Simulation summary

Within r²SCAN+rVV10, the reaction SiH3CH3(g) → SiH2CH3* + H* (dissociative adsorption) at the two atoms of one dimer (bare Si and bare Si) on bromine-passivated (2×1) reconstruction of the silicon (001) surface, outside the reaction site (2.36 nm² cell) is found to have a R(Si-Si) in the transition-state geometry, new bond of 2.87 Å, a d(H–Si) at the TS (bond formed) of 1.56 Å, a TS bond length of the Si–H bond that is cleaved of 1.85 Å and a lower bound on the magnitude of the imaginary frequency at the transition state of 202 1/cm.